First-principles data

r2SCAN on r2SCAN+rVV10 geometries predicts that the reaction Si-O + CH3OH → Si-OCH3 + H-O of one molecule with one Si-O bond in organosilicate glass (SiCOH) with one methyl group to each Si (modelled as Si22C22O33H66) (at one 1.63 Å bond picked as typical, with the attacked Si bonded to 3 O and 1 C, and the leaving O to 2 Si at an angle of 148° to the bond) (remark: not checked against measurements; the glass is a bond-switching model) has an energy of the molecule beside the bond before it reacts (relative to the free gas and the empty glass) of -0.03 eV.
r2SCAN on r2SCAN+rVV10 geometries gives the reaction Si-H + H2S → Si-SH + H2 of one molecule with one Si-H bond in amorphous SiC:H dielectric whose H atomic fraction is 42% (represented by Si40C44H60) (single site chosen for low product energy, bond length: 1.49 Å, attacked Si coordination: 1 H + 3 C, leaving H coordination: 1 Si) (remark: not checked against measurements; the glass is a bond-switching model) an energy of the molecule beside the bond before it reacts (relative to the free gas and the empty glass) of 0.99 eV.
r2SCAN on r2SCAN+rVV10 geometries predicts that the reaction Si-Si + NH3 → Si-NH2 + H-Si of one molecule with one Si-Si bond in Si-rich hydrogenated amorphous silicon nitride (a-SiN:H, 13 at.% H, Si52N56H16 supercell) (one typical bond, r = 2.34 Å, attacked Si with CN_N = 3 and CN_Si = 1, leaving Si with CN_N = 2 and CN_Si = 2, leaving-atom angles to the bond 98°/118°/121°) (remark: not checked against measurements; the glass is a bond-switching model; other bonds change too) has an energy of the molecule beside the bond before it reacts (relative to the free gas and the empty glass) of 1.32 eV.
r2SCAN+rVV10 gives the reaction Si-O + H2S → Si-SH + H-O of one molecule with one Si-O bond in Si32P4O74 model of phosphosilicate glass with one phosphorus atom per eight silicon atoms (one typical bond, r = 1.62 Å, θ(Si–O–Si) = 148°, nearest neighbors of attacked Si: 4 O, of leaving O: 2 Si) (remark: not checked against measurements; the glass is a bond-switching model) an energy of the molecule beside the bond before it reacts (relative to the free gas and the empty glass) of 0.75 eV.
PBE0-D3(BJ) on r2SCAN+rVV10 geometries gives the reaction Si-O + HBr → Si-Br + H-O of one molecule with one Si-O bond in Si40O70 model of amorphous SiOₓ with x = 1.75 (one typical bond, r = 1.63 Å, θ(Si–O–Si) = 137°, nearest neighbors of attacked Si: 4 O, of leaving O: 2 Si) (remark: not checked against measurements; the glass is a bond-switching model) an energy of the molecule beside the bond before it reacts (relative to the free gas and the empty glass) of -0.16 eV.
r2SCAN+rVV10 predicts that the reaction Y-O + H2 → Y-H + H-O of one molecule with one Y-O bond in glassy Y2O3 (reacting bond 2.28 Å, picked for a low product, attacked Y CN(O) = 6, leaving O CN(Y) = 4, angles to the bond 89°/100°/134°) (remark: not checked against measurements; a learned potential made the glass; the search is unsure in glasses with a metal) has an energy of the molecule beside the bond before it reacts (relative to the free gas and the empty glass) of 0.24 eV.
r2SCAN on r2SCAN+rVV10 geometries predicts that the reaction Al-O + H2 → Al-H + H-O of one molecule with one Al-O bond in glassy Zr2Al2O7 (at one 1.81 Å bond of the attacked AlO5 unit, selected for low transition-state energy, the leaving O bound to 1 Al and 2 Zr at 101° and 125° from the bond) (remark: not checked against measurements; a learned potential made the glass; the search is unsure in glasses with a metal) has an energy of the molecule beside the bond before it reacts (relative to the free gas and the empty glass) of 0.70 eV.
rev-vdW-DF2 on r2SCAN+rVV10 geometries gives the reaction Ge-O + NH3 → Ge-NH2 + H-O of one molecule with one Ge-O bond in glassy GeO2 (single 1.75 Å bond picked for low TS energy, attacked Ge 4-fold coordinated by O, leaving O 2-fold coordinated by Ge, bond angle at that O 160°) (remark: not checked against measurements; a learned potential made the glass) an energy of the molecule beside the bond before it reacts (relative to the free gas and the empty glass) of -1.09 eV.
r2SCAN on r2SCAN+rVV10 geometries predicts that the reaction Ti-O + H2S → Ti-SH + H-O of one molecule with one Ti-O bond in glassy TiO2 (local geometry of one bond selected for a low transition state: length 1.88 Å, Ti–O–Ti angles involving it 94° and 131°, 6 O nearest neighbours at the attacked Ti, 3 Ti at the leaving O) (remark: not checked against measurements; a learned potential made the glass; other bonds change too; the search is unsure in glasses with a metal; includes a lasting rearrangement of the glass) has an energy of the molecule beside the bond before it reacts (relative to the free gas and the empty glass) of 0.72 eV.
PBE0-D3(BJ) on r2SCAN+rVV10 geometries predicts that the reaction B-O + H2 → B-H + H-O of one molecule with one B-O bond in borosilicate glass with a 4:15 molar ratio of boron to silicon (model composition Si30B8O72) (one scissile bond (1.37 Å, chosen for a low TS), attacked B center bound to 3 O, leaving-group O to 1 B and 1 Si at 125° to the scissile bond) (remark: not checked against measurements; the glass is a bond-switching model) has an energy of the molecule beside the bond before it reacts (relative to the free gas and the empty glass) of -0.09 eV.
rev-vdW-DF2 on r2SCAN+rVV10 geometries predicts that the reaction Si-O + H2 → Si-H + H-O of one molecule with one Si-O bond in glassy SiO2 of low density (single 1.63 Å bond picked for low TS energy, attacked Si 4-fold coordinated by O, leaving O 2-fold coordinated by Si, bond angle at that O 125°) (remark: not checked against measurements; the glass is a bond-switching model) has an energy of the molecule beside the bond before it reacts (relative to the free gas and the empty glass) of -0.12 eV.
PBE0-D3(BJ) on r2SCAN+rVV10 geometries gives the reaction Sn-O + H2O → Sn-OH + H-O of one molecule with one Sn-O bond in glassy ZnSnO3 (at one 2.15 Å bond of the attacked SnO6 unit, selected for low transition-state energy, the leaving O bound to 2 Sn and 1 Zn at 102° and 103° from the bond) (remark: not checked against measurements; a learned potential made the glass; other bonds change too; the search is unsure in glasses with a metal) an energy of the molecule beside the bond before it reacts (relative to the free gas and the empty glass) of -0.46 eV.
r2SCAN+rVV10 gives the reaction C=C + NH3 → C(NH2)-CH of one molecule with one C=C bond in hydrogenated amorphous carbon (a-C:H) with 36% H (modelled as C96H54) (at one 1.35 Å bond picked for a low transition state and for a low product, with the attacked C bonded to 1 H and 2 C, and the double bond's other C to 1 H and 2 C at angles of 118° and 126° to the bond) (remark: not checked against measurements; the glass is a bond-switching model) an energy of the molecule beside the bond before it reacts (relative to the free gas and the empty glass) of -0.48 eV.
r2SCAN on r2SCAN+rVV10 geometries gives the reaction Si-N + HCl → Si-Cl + H-N of one molecule with one Si-N bond in glassy Si4O5N2 (at one Si–N bond (1.75 Å) chosen for its low-lying transition state, where the attacked Si has 2 O and 2 N neighbors and the leaving N has 3 Si, at 115° and 129° to the bond) (remark: not checked against measurements; a learned potential made the glass) an energy of the molecule beside the bond before it reacts (relative to the free gas and the empty glass) of -0.20 eV.
r2SCAN+rVV10 gives the reaction Si-O + CH3OH → Si-OCH3 + H-O of one molecule with one Si-O bond in hybrid organosilica glass (SiCOH) with CH2 substituted for one in four bridging oxygens (simulation cell Si32C16O48H32) (one site picked for a low-lying TS, d(Si–O) = 1.64 Å, ∠Si–O–Si = 131°, attacked Si bound to 3 O + 1 C, leaving O to 2 Si) (remark: not checked against measurements; the glass is a bond-switching model) an energy of the molecule beside the bond before it reacts (relative to the free gas and the empty glass) of -0.65 eV.
r2SCAN on r2SCAN+rVV10 geometries gives the reaction Sr-O + H2 → Sr-H + H-O of one molecule with one Sr-O bond in glassy SrTiO3 (at one 2.55 Å bond chosen for a low-lying TS, where the attacked Sr has 8 O neighbors and the leaving O has 2 Ti and 2 Sr, at 99°, 118° and 155° to the bond) (remark: not checked against measurements; a learned potential made the glass; other bonds change too; the search is unsure in glasses with a metal) an energy of the molecule beside the bond before it reacts (relative to the free gas and the empty glass) of 0.41 eV.